First-principles data

Au in Fm-3m by DFT-r2SCAN → DOS within ~0.4 eV of EF 0.296 states/eV per atom
HfSSe in P2/m, #10, 2D form, 2L by MS2 → calculated direct band gap 0.801 eV